{"compound": "tetragonal silver aluminum selenide (110)/chalcopyrite magnesium germanium arsenide (110) heterojunction", "method": "r2SCAN+rVV10 with dielectric-dependent hybrid r2SCAN band edges", "remark": "not checked against measurements", "valence offset (film less substrate) [eV]": -0.93, "conduction offset (film less substrate) [eV]": 0.17}
{"compound": "hexagonal cadmium sulfide (11-20)/orthorhombic phosphorus pentoxide (100) heterojunction", "method": "r2SCAN+rVV10 with HSE06 band edges", "valence offset (film less substrate) [eV]": 4.47, "conduction offset (film less substrate) [eV]": -0.95}
{"compound": "orthorhombic AlInN2 (010) [wurtzite (10-10)]/palmierite-type strontium orthovanadate (0001) heterojunction", "method": "r2SCAN+rVV10 with HSE06 band edges", "valence offset (film less substrate) [eV]": 2.38, "conduction offset (film less substrate) [eV]": -0.34}
{"compound": "tetragonal zinc silicon arsenide (101)/tetragonal zinc germanium phosphide (101) heterojunction, coincidence cell 2", "method": "r2SCAN+rVV10 with dielectric-dependent hybrid r2SCAN band edges", "remark": "not checked against measurements", "valence offset (film less substrate) [eV]": 0.25, "conduction offset (film less substrate) [eV]": 0.14}
{"compound": "orthorhombic Li2PdO2 (001)/orthorhombic lead zirconate (011) heterojunction", "method": "r2SCAN+rVV10 with HSE06 band edges", "valence offset (film less substrate) [eV]": 0.75, "conduction offset (film less substrate) [eV]": 0.47}
{"compound": "zinc-blende aluminum antimonide (110)/orthorhombic bismuth indate (010) heterojunction", "method": "r2SCAN+rVV10 with HSE06 band edges", "valence offset (film less substrate) [eV]": 2.38}
{"compound": "tetragonal copper gallium diselenide (110)/trigonal CaMg2Sb2 (0001) heterojunction", "method": "r2SCAN+rVV10 with HSE06 band edges", "valence offset (film less substrate) [eV]": -0.44, "conduction offset (film less substrate) [eV]": -0.25}
{"compound": "cubic indium arsenide (110)/orthorhombic aluminum tantalate (010) heterojunction", "method": "r2SCAN+rVV10 with HSE06 band edges", "valence offset (film less substrate) [eV]": 2.63, "conduction offset (film less substrate) [eV]": -2.06}
{"compound": "cubic lanthanum nitride (100)/perovskite yttrium scandate (100) heterojunction", "method": "r2SCAN+rVV10 with HSE06 band edges", "valence offset (film less substrate) [eV]": 2.91, "conduction offset (film less substrate) [eV]": -2.75}
{"compound": "tetragonal magnesium fluoride (101)/hexagonal molybdenum disulfide (0001) heterojunction", "method": "r2SCAN+rVV10 with HSE06 band edges", "valence offset (film less substrate) [eV]": -4.59, "conduction offset (film less substrate) [eV]": 3.59}
{"compound": "orthorhombic OsAs2 (010)/monoclinic hafnium triselenide (001) heterojunction", "method": "r2SCAN+rVV10 with HSE06 band edges", "valence offset (film less substrate) [eV]": 0.10, "conduction offset (film less substrate) [eV]": 0.52}
{"compound": "tetragonal tristrontium silicate (101)/hexagonal indium nitride (0001)A heterojunction", "method": "r2SCAN+rVV10 with HSE06 band edges", "valence offset (film less substrate) [eV]": -0.63, "conduction offset (film less substrate) [eV]": 4.30}
{"compound": "cubic barium sulfide (100)/olivine-type beryllium aluminate (010) heterojunction", "method": "r2SCAN+rVV10 with HSE06 band edges", "valence offset (film less substrate) [eV]": 2.69, "conduction offset (film less substrate) [eV]": -2.65}
{"compound": "sulvanite-type copper vanadium selenide (110)/rock-salt sodium iodide (110) heterojunction", "method": "r2SCAN+rVV10 with HSE06 band edges", "valence offset (film less substrate) [eV]": 1.51, "conduction offset (film less substrate) [eV]": -1.26}
{"compound": "tetragonal copper indium sulfide (110)/cubic gallium phosphide (110) heterojunction", "method": "r2SCAN+rVV10", "valence offset (film less substrate) [eV]": 0.31}
{"compound": "cubic zinc ferrite (110)/orthorhombic silver sulfate (011) heterojunction", "method": "r2SCAN+rVV10 with HSE06 band edges", "valence offset (film less substrate) [eV]": 0.38, "conduction offset (film less substrate) [eV]": 0.10}
{"compound": "cubic zinc sulfide (100)/cubic copper(I) chloride (100) heterojunction, coincidence cell 2", "method": "r2SCAN+rVV10", "remark": "not checked against measurements", "valence offset (film less substrate) [eV]": -1.85, "conduction offset (film less substrate) [eV]": -0.04}
{"compound": "cubic barium selenide (100)/hafnium oxide (001) (Pbca) heterojunction", "method": "r2SCAN+rVV10 with HSE06 band edges", "valence offset (film less substrate) [eV]": 2.57, "conduction offset (film less substrate) [eV]": -0.77}
{"compound": "cubic copper(I) iodide (110)/orthorhombic calcium metaborate (001) heterojunction", "method": "r2SCAN+rVV10 with HSE06 band edges", "valence offset (film less substrate) [eV]": 2.66, "conduction offset (film less substrate) [eV]": -2.00}
{"compound": "orthorhombic calcium manganite (010)/titanium dioxide (112) (I41/amd) heterojunction", "method": "r2SCAN+rVV10 with HSE06 band edges", "valence offset (film less substrate) [eV]": 0.37, "conduction offset (film less substrate) [eV]": -1.31}
{"compound": "cubic gallium nitride (100)/silicon carbide (100) (F-43m) heterojunction, coincidence cell 2", "method": "r2SCAN+rVV10", "valence offset (film less substrate) [eV]": -0.24, "observed": "the interface of GaN with SiC: valence band offset 0.48 eV (in size, (0001) face, type II, capacitance-voltage)"}
{"compound": "tetragonal cadmium tin phosphide (110)/rhombohedral RbNdSe2 (10-11) heterojunction", "method": "r2SCAN+rVV10 with HSE06 band edges", "remark": "4f levels left out", "valence offset (film less substrate) [eV]": 0.89, "conduction offset (film less substrate) [eV]": -0.42}
{"compound": "P2/c YTaO4(010) on R-3m RbSmO2(10-14)", "method": "r2SCAN+rVV10 with HSE06 band edges", "remark": "4f levels left out", "valence offset (film less substrate) [eV]": -1.35, "conduction offset (film less substrate) [eV]": -0.60}
{"compound": "R3m MoS2(0001) on F-43m ZnTe(111)B", "method": "r2SCAN+rVV10 with HSE06 band edges", "valence offset (film less substrate) [eV]": -0.93, "conduction offset (film less substrate) [eV]": -1.55}
{"compound": "F-43m BN(100) on C2/c BiVO4(010)", "method": "r2SCAN+rVV10 with HSE06 band edges", "valence offset (film less substrate) [eV]": 0.23, "conduction offset (film less substrate) [eV]": 2.88}
{"compound": "P4mm BaTiO3(100) on P63/mmc InSe(0001)", "method": "r2SCAN+rVV10 with HSE06 band edges", "valence offset (film less substrate) [eV]": -1.55, "conduction offset (film less substrate) [eV]": 0.62}
{"compound": "4H silicon carbide (11-20)/orthorhombic GeAsSe (001) heterojunction", "method": "r2SCAN+rVV10 with HSE06 band edges", "valence offset (film less substrate) [eV]": 0.19, "conduction offset (film less substrate) [eV]": 1.05}
{"compound": "P31c Si3N4(10-10) on P-3m1 SrMg2As2(0001)", "method": "r2SCAN+rVV10 with HSE06 band edges", "valence offset (film less substrate) [eV]": -2.03, "conduction offset (film less substrate) [eV]": 2.26}
{"compound": "Pm-3m RbAu(100) on P4/nmm CaHCl(001)", "method": "r2SCAN+rVV10 with HSE06 band edges", "valence offset (film less substrate) [eV]": 2.57, "conduction offset (film less substrate) [eV]": -2.18}
{"compound": "Pnma SrZrO3(010) on Fd-3m Ge(100)", "method": "r2SCAN+rVV10", "remark": "this method missed its lab check", "valence offset (film less substrate) [eV]": -2.71, "conduction offset (film less substrate) [eV]": 1.21}
{"compound": "cubic zirconia (111)/monoclinic ditellurium pentoxide (10-1) heterojunction", "method": "r2SCAN+rVV10 with HSE06 band edges", "valence offset (film less substrate) [eV]": 0.01, "conduction offset (film less substrate) [eV]": 1.67}
{"compound": "P3121 GeO2(10-11) on Pnma SrV2O6(001)", "method": "r2SCAN+rVV10 with HSE06 band edges", "valence offset (film less substrate) [eV]": -0.93, "conduction offset (film less substrate) [eV]": 0.30}